First-principles data

## I9Re2W (space group P2_1/m, No. 11), (100) facet, slab: large
the study of adsorption in HSE06 (starting from r²SCAN+rVV10's structures) results
adsorption energy of CO by HSE06: -0.34 eV

## Au2Cu6Pt4Y (space group Immm, No. 71), (100) facet
DFT-r2SCAN results
surface energy: 1.53 J/m2